First-principles data

Q: What does DFT (PBE) give for boron at the carbon position (BC) (site 1 of 4) in 8H-CSi (3.12% B)?
A: The unit-cell parameter a is 3.100 angstrom, the lattice constant c is 20.33 angstrom, the mean dopant-site bond length (CN = 4) is 1.958 angstrom and the change in average atomic volume is 0.700 %.

Q: What does GW (G0W0@PBE) give for InAlGa2P4 (Cm)?
A: The computed E_gap is 1.98 eV.

Q: What does DFT (PBE) give for AsIn₄P₂Sb (Amm2, No. 38)?
A: The Hill shear modulus is 24.73 GPa, the Young's modulus (Voigt–Reuss–Hill average) is 63.51 GPa, the highest phonon frequency at q = 0 for the cell used in the calculation is 282.9 cm^-1, the ΔH_mix relative to In₄AsSb₃ (Amm2) and In₄AsP₃ (Amm2) is 27.55 meV per atom, the polycrystalline Poisson's ratio ν (Hill average) is 0.284 and the hardness (Vickers, empirical estimate) is 3.734 GPa.

Task: estimate the optB88-vdW result for the (010) surface of TiPtSi (Pnma) (5.7 Å film) (remark: doubtful: it includes the strain energy of another functional's geometry).
Answer: surface energy 2.43 J m-2